{"compound": "NbRu(110) on top of Al4C3(0001)", "method": "r²SCAN+rVV10 with HSE06 band edges", "remark": "this method failed a lab check: a barrier's change between two metals on one substrate", "barrier height ΦBn [eV]": 0.51, "barrier height ΦBp [eV]": 1.64}
{"compound": "GaN with an amorphous GaO0.91N0.39 overlayer", "method": "r²SCAN with hybrid band edges", "remark": "a learned potential made the glass; this method failed a lab check: barrier for electrons", "conduction band offset (barrier for electrons) [eV]": 0.157}
{"compound": "Tl/AlGaSb2(110) Schottky contact", "method": "r²SCAN with HSE06 band edges", "remark": "this method failed a lab check: a barrier's change between two contacts on one III–V crystal; this method failed a lab check: a barrier's change between two nitrides or other such compounds on Si or Ge", "barrier height ΦBn [eV]": 0.59, "barrier height ΦBp [eV]": 0.26}
{"compound": "platinum contact on GaN, Pt(311)/GaN(10-10), with oxygen on the nitrogen site at the interface", "system": "sheet concentration of 2.02×10¹⁴ atoms/cm²", "method": "HSE06", "remark": "a lone dopant may differ; an idealized interface; the same calculation in r2SCAN failed its lab check on Si and Ge", "n-type Schottky barrier height [eV]": 1.37, "Schottky barrier height for holes [eV]": 1.82}